PBE0 gives a Ga_Zr-Ga_Zr pair in m-zirconium dioxide a trap level E_t − E_v (-2/0) of 1.98 eV.